First-principles data

At the RPBE at r2SCAN's lattice level, B on Al's site next to S on N's site in wurtzite AlN (P63mc) (charge -1, Cs symmetry, atom: the defect's B, with 3 N and 2 Al as neighbours) shows a single-atom (Einstein) wavenumber (stiffest axis, with all other atoms held, 72-site cell, one k-point) of 648 cm-1.
According to r2SCAN+rVV10, a loss peak (mostly the C-H stretch of CH3 bonded to Mo and Si; the higher in wavenumber of 2 such) in the infrared difference spectrum (after less before, reacting groups only, field normal to the surface, 20 cm-1 line width) of the step F* + SiMe3* → SiMe3F (earlier: SiMe3F dissociates at its bond to F) on clean Mo(110) (cell area 1.1 nm²) (remark: not checked against measurements; the product may have lower forms) has an infrared intensity lost (per cell, as that of one line of the same height) of 6.2 km/mol.
According to rev-vdW-DF2//r2SCAN+rVV10, the etch step (*Ge)2(*GeH)Ge• + CF4(g) → (*Ge)2(*GeH)GeF + CF3(g) (the dangling bond taking F from CF4) on Ge(100)-(2×1):H with one H per dimer atom (1.28 nm² surface cell) (remark: r2SCAN+rVV10 missed its lab check on barriers; semilocal DFT tends to lower or remove radicals' barriers) has an activation barrier (from the adsorbed state) of 1.30 eV, a transition-state energy (relative to the separated reactants) of 1.14 eV, a reverse barrier (from the adsorbed products) of 0.54 eV and an overall barrier (largest rise from any state to a later one, desorption included) of 1.30 eV.
According to rev-vdW-DF2, the reaction IrCp(CO)2* + O* → IrCp(CO)* + CO2* on Ir(111) precovered with 7.4 O per nm² (1.61 nm² cell) (remark: this method missed its lab check on clean surfaces' barriers; the barrier may be far too high, as the path may not begin at the reactant's lowest pose) has an activation barrier from the separately adsorbed reactants of 1.09 eV.